DFT results

Task: estimate the PBEsol ΔSCF on r²SCAN+rVV10 geometries result for an O atom (in HMgO; bonded to H and Mg; accepting an H bond from O) of the adsorbed product of the step O-Mg(C5H5)* + H2O → O-Mg(OH)* + CpH (earlier: MgCp2 binds at O-H and loses Cp as CpH) on α-cristobalite SiO2 (101) with silanol number αOH = 4.9 nm⁻² (single silanols) (adsorbed at an areal density of 0.61/nm²) (remark: its lab check passed, but had no case like this; the product may have lower forms).
Answer: oxygen 1s ionisation energy referred to the adsorbate-free surface's vacuum level after calibration against a single measured line 537.03 eV and ΔEB(O 1s) relative to the substrate line -0.91 eV

Task: estimate the HSE06 ΔSCF on r²SCAN+rVV10 geometries result for an O atom (bonded to Ru, and to Si of the surface) of intact adsorbed RuO4 on amorphous Si3N4 surface with 4.3 NH2 and 4.3 NH groups per nm² (adsorbed at an areal density of 0.86/nm²) (remark: its lab check passed, but had no case like this; one small patch, and a learned potential made the glass; the surface is metastable, as it has a lower form; a bond of the surface opens; less sure, as electrons probably drifted into a level that the hole pulls down).
Answer: oxygen 1s ionisation energy referred to the adsorbate-free surface's vacuum level after calibration against a single measured line 534.74 eV

Q: What does HSE06 ΔSCF on r²SCAN+rVV10 geometries give for a surface O atom (bonded to 2 H and Hf; donating an H bond to F; 0.2 Å above the adsorbate-free surface's top heavy atom) beside intact adsorbed hexafluorobutadiene on (-111)-oriented monoclinic HfO2 after surface hydroxylation (2.3 × 10¹⁴ terminal and 2.3 × 10¹⁴ bridging OH groups/cm²) (adsorbed at an areal density of 0.76/nm²) (remark: its lab check passed, but had no case like this; a bond of the surface opens)?
A: The oxygen 1s ionisation energy referred to the adsorbate-free surface's vacuum level after calibration against a single measured line is 539.13 eV and the ΔEB(O 1s) relative to the substrate line is 3.93 eV.

Q: What does PBEsol ΔSCF on r²SCAN+rVV10 geometries give for a surface O atom (bonded to Ga, and to Mo of the adsorbate; level with the adsorbate-free surface's top heavy atom) beside the adsorbed product of the step O-H* + MoO2Cl2 → O-MoO2Cl* + HCl on non-crystalline InGaZnO4 carrying 6.9 OH per nm² of surface (adsorbed at an areal density of 0.86/nm²) (remark: its lab check passed, but had no case like this; one small patch, and a learned potential made the glass; the surface is metastable, as it has a lower form; the product may have lower forms)?
A: The oxygen 1s ionisation energy referred to the adsorbate-free surface's vacuum level after calibration against a single measured line is 536.27 eV and the ΔEB(O 1s) relative to the substrate line is 1.62 eV.

Q: What does PBEsol ΔSCF on r²SCAN+rVV10 geometries give for an O atom (in C5H2F6O2; bonded to H and C; accepting an H bond from O, donating an H bond to O) of reacted hexafluoroacetylacetone (enol) (inserted into a surface Si-Si bond) on (OH + H)/Si(100)-(2×1) (one pair per dimer, all OH on one side of the row) (adsorbed at an areal density of 0.85/nm²) (remark: its lab check passed, but had no case like this; other products may be lower)?
A: The oxygen 1s ionisation energy referred to the adsorbate-free surface's vacuum level after calibration against a single measured line is 538.24 eV.

Task: estimate the HSE06 ΔSCF on r²SCAN+rVV10 geometries result for a surface O atom (bonded to H and 2 Al; donating an H bond to O; 2.5 Å below the adsorbate-free surface's top heavy atom) beside intact adsorbed SiCl2 on amorphous Al2O3 with 7.2 OH per nm² (coverage 0.90 per nm²) (remark: its lab check passed, but had no case like this; one small patch, and a learned potential made the glass; the surface is metastable, as it has a lower form; at best metastable, as a reacted form is lower; a bond of the surface opens).
Answer: oxygen 1s ionisation energy referred to the adsorbate-free surface's vacuum level after calibration against a single measured line 538.06 eV and ΔEB(O 1s) relative to the substrate line 2.07 eV

Task: estimate the PBEsol ΔSCF on r²SCAN+rVV10 geometries result for an O atom (bonded to C and Ta; one of 5 alike) of gaseous pentaethoxotantalum (Ta(OEt)5) (in the isolated-molecule limit) (remark: its lab check passed, but lacked some of these elements).
Answer: O 1s binding energy (referenced to the vacuum level, calibrated to one measured line) 536.79 eV and oxygen 1s core-electron binding energy shift (ΔCEBE) from O bonded to 2 H in gaseous H2O -3.11 eV

Task: estimate the r²SCAN ΔSCF on r²SCAN+rVV10 geometries result for an O atom (bonded to H and C; donating an H bond to N) of intact adsorbed acetic acid on bare AlN(10-10) (coverage 1.08 per nm²) (remark: its lab check passed, but had no case like this; at best metastable, as a reacted form is lower).
Answer: oxygen 1s ionisation energy referred to the adsorbate-free surface's vacuum level after calibration against a single measured line 536.30 eV

Task: estimate the PBEsol ΔSCF on r²SCAN+rVV10 geometries result for a surface O atom (bonded to 4 Zr; 2.6 Å below the surface's top heavy atom; one of 6 alike) of hydroxylated monoclinic ZrO2(-111), with 4.5 bridging OH per nm² (remark: its lab check passed, but had no case like this).
Answer: O 1s binding energy (referenced to the vacuum level, calibrated to one measured line) 534.77 eV and ΔEB(O 1s) relative to the substrate line -0.06 eV

Task: estimate the LAK ΔSCF on r²SCAN geometries result for an O atom (bonded to 2 Hf at 1.99 to 2.12 Å and 1 Ru at 2.30 Å; 1.9 Å into the amorphous HfO2 from the electrode's outer plane) in a stack of amorphous HfO2 layer contacted on both sides by Ru(0001) (remark: atoms' shifts narrowly missed their lab check; one small model of the interface; the stack has a lower, rebuilt form; the oxide's binding energies are probably too high).
Answer: O 1s binding energy relative to the Fermi level, calibrated to one measured line 530.32 eV

Q: What does r²SCAN ΔSCF on r²SCAN+rVV10 geometries give for a surface O atom (bonded to 2 H; accepting an H bond from O, donating 2 H bonds to O; 2.1 Å above the adsorbate-free surface's top heavy atom) beside reacted OH (split into O (on Ti) and H2O (with OH from the slab, with no bond to the surface)) on TiN(111) with a mixed O/OH termination (O:OH = 2:1) filling all sites of the next N layer (adsorbed at an areal density of 1.08/nm²) (remark: its lab check passed, but had no case like this; an idealized termination; other products may be lower)?
A: The O 1s binding energy (referenced to the Fermi level, calibrated to one measured line) is 533.66 eV.

Task: estimate the RPBE ΔSCF on r²SCAN+rVV10 geometries result for an O atom (bonded to S, and to Mo of the surface; one of 2 alike) of intact adsorbed MeSO3H on clean Mo(110) (adsorbed at an areal density of 0.89/nm²) (remark: its lab check passed, but had no case like this; at best metastable, as a reacted form is lower).
Answer: O 1s binding energy (referenced to the Fermi level, calibrated to one measured line) 533.01 eV

Q: What does r²SCAN ΔSCF on r²SCAN+rVV10 geometries give for an O atom (in C4O4W; bonded to C; one of 4 alike) of the adsorbed product of the step W(CO)5* → W(CO)4* + CO* (earlier: W(CO)6 dissociates at its bond to CO) on clean Ir(111) (adsorbed at an areal density of 0.98/nm²) (remark: its lab check passed, but had no case like this; the product may have lower forms)?
A: The O 1s binding energy (referenced to the Fermi level, calibrated to one measured line) is 531.75 eV.

Q: What does r²SCAN ΔSCF give for an O atom (bonded to 1 Al at 1.84 Å and 2 Hf at 2.02 to 2.15 Å; bonded to the added Al; 4.1 Å into the monoclinic HfO2(010) from the electrode's outer plane) at Al on Hf's site (3.3 Å into the monoclinic HfO2(010) from the electrode's outer plane) in a stack of monoclinic HfO2(010) between TiN(001) electrodes with 3.7 more O per nm² (remark: atoms' shifts narrowly missed their lab check; one small model of the interface; the oxide's binding energies are probably too high)?
A: The O 1s binding energy relative to the Fermi level, calibrated to one measured line is 530.52 eV.

Task: estimate the r²SCAN ΔSCF on HSE06 geometries result for the mean line of the regular O atoms inside the amorphous Al2O3 in a stack of HfO2 on Al2O3 (both amorphous) (remark: one small model of the interface; the band offset between the layers probably has the wrong sign).
Answer: O 1s photoelectron binding energy Eb (from the a-HfO2 valence-band top, scale anchored to one experimental line) 529.03 eV

Task: estimate the RPBE ΔSCF on r²SCAN+rVV10 geometries result for an O atom (bonded to Ru, and to 3 Cu of the surface; one of 3 alike) of intact adsorbed RuO4 on clean Cu(111) (adsorbed at an areal density of 1.14/nm²) (remark: its lab check passed, but had no case like this).
Answer: O 1s binding energy (referenced to the Fermi level, calibrated to one measured line) 529.79 eV

Task: estimate the RPBE ΔSCF on r²SCAN+rVV10 geometries result for a surface O atom (bonded to 3 Ru, and to Zr of the adsorbate; 0.1 Å above the adsorbate-free surface's top heavy atom) beside intact adsorbed ZrCp(NMe2)3 on Ru(0001) surface with a 1/4 ML p(2×2) oxygen adlayer in hcp hollow sites (adsorbed at an areal density of 0.99/nm²) (remark: its lab check passed, but had no case like this).
Answer: O 1s binding energy (referenced to the Fermi level, calibrated to one measured line) 530.64 eV

Task: estimate the PBEsol ΔSCF on r²SCAN geometries result for the mean line of the regular O atoms 3 to 5.5 Å from the metal in the orthorhombic Hf0.5Zr0.5O2 in a stack of orthorhombic Hf0.5Zr0.5O2 between TiN(111) electrodes (remark: one small model of the interface; the oxide's binding energies are probably too high).
Answer: O 1s binding energy relative to the Fermi level, calibrated to one measured line 531.63 eV

Q: What does RPBE ΔSCF on r²SCAN+rVV10 geometries give for an O atom (in OS; bonded to S, and to Al and Ru of the surface) of reacted SOCl2 (split into OS (on Al and Ru) and 2 × Cl (on Al and Ru)) on pristine RuAl(110) (adsorbed at an areal density of 1.00/nm²) (remark: its lab check passed, but had no case like this; other products may be lower)?
A: The O 1s binding energy (referenced to the Fermi level, calibrated to one measured line) is 530.21 eV.

Q: What does RPBE ΔSCF on r²SCAN+rVV10 geometries give for an O atom (bonded to H and C, and to Rh of the surface) of intact adsorbed MeOH on clean Rh(111) (adsorbed at an areal density of 1.01/nm²)?
A: The O 1s binding energy (referenced to the Fermi level, calibrated to one measured line) is 532.96 eV.